Computed values

PbZnS2 (P3m1) was studied in DFT-PBE, where its calculated band gap equals 0.93 eV.

W2Sr3O9 (R-3c, No. 167) was studied in DFT (LDA), where its calculated band gap equals 3.30 eV.

Within RPBE, Ti2Sr2Sb2OF2 (I4/mmm, No. 139) (ε_biax = +1% in the (001) plane) is found to have a calculated band gap of 0.00 eV.

Al3Cu3N2F6 (P-4m2, No. 115) (at 4 GPa) was studied in DFT (LDA) (remark: doubtful: the gap is so narrow that the bands may be crossed or inverted), where its calculated band gap equals 0.12 eV.

Within DFT-PBE, Al3InSc2N6 (Amm2, No. 38) (ε_biax = +2% in the (001) plane) is found to have a calculated band gap of 0.81 eV.

SnSi6C7 (R3m, No. 160) (+3% equibiaxial strain in (0001), other strain components zero) was studied in LAK, where its calculated band gap equals 1.74 eV.

cubic SrTiO3 (Pm-3m) (on the lattice of BaTiO3) was studied in AM05, where its calculated band gap equals 1.69 eV. As measured, unstrained SrTiO3 (Pm-3m) has a band gap of 3.2 eV (298 K).

Within HSE06@PBE, ordered MgSn0.5Si0.5N2 (I-4, No. 82) (ε_biax = -2% in the (001) plane) is found to have a calculated band gap of 3.50 eV.

ordered TlCl0.5Br0.5 (Fd-3m, No. 227) was studied in HSE06@PBE, where its calculated band gap equals 2.61 eV.

Within DFT (LDA), Na2NBr (P-6m2, No. 187) is found to have a calculated band gap of 0.00 eV.

Within DFT (LDA), rock-salt InN (same cell size and shape as HfN) is found to have a calculated band gap of 0.93 eV. When unstrained InN (phase not stated) is measured, the band gap is 0.7 eV (typical value).

ordered SnS0.5Se1.5 (P-3m1, No. 164) (+3% equibiaxial strain in (0001), other strain components zero) was studied in PBE0@PBE, where its calculated band gap equals 1.65 eV.